First-principles data

[r2SCAN] GaP (gallium(III) phosphide) (space group F-43m, #216), recoil event initiated on the gallium sublattice, bonded to 4 P, 144-atom cell at 0 K, kicked along [0.34 0.92 -1], 49° from pointing at a bonded neighbour, on a line that passes 1.0 Å from the Ga atom 3.7 Å ahead, one trajectory after a recoil of 11.9 eV (remark: not checked against measurements): excess energy of the relaxed damaged cell over the undamaged cell = 6.43 eV
[RPBE on r²SCAN geometries] AlSb (aluminum antimonide) (space group F-43m, #216), recoil event initiated on the antimony sublattice, bonded to 4 Al, 144-atom cell at 0 K, kicked along [1 0.08 0.09], 55° from pointing at a bonded neighbour, on a line that passes 1.6 Å from the Al atom 4.9 Å ahead, one trajectory after a recoil of 14.3 eV (remark: not checked against measurements): excess energy of the relaxed damaged cell over the undamaged cell = 6.66 eV
[HSE06 on r²SCAN geometries] Sb2Te3 (antimony tritelluride), recoil event initiated on the tellurium sublattice, tetradymite structure, bonded to 6 Sb, 140-atom cell at 0 K, at r2SCAN+rVV10's lattice, kicked about 3° off [11-20], 45° from pointing at a bonded neighbour, on a line that passes 0.2 Å from the Te atom 4.3 Å ahead, one trajectory after a recoil of 22.6 eV (remark: not checked against measurements; may depend on the cell's size, as an interstitial ended nearer an image of its vacancy): excess energy of the relaxed damaged cell over the undamaged cell = 3.47 eV
[RPBE on r²SCAN geometries] ordered In0.5Ga0.5As, recoil event initiated on the indium sublattice, CuAu-ordered zinc blende structure, bonded to 4 As, 144-atom cell at 0 K, kicked about 3° off [111], 2° from pointing at a bonded neighbour, on a line that passes 0.1 Å from the As atom 2.6 Å ahead, one trajectory after a recoil of 10.9 eV (remark: not checked against measurements): excess energy of the relaxed damaged cell over the undamaged cell = 4.62 eV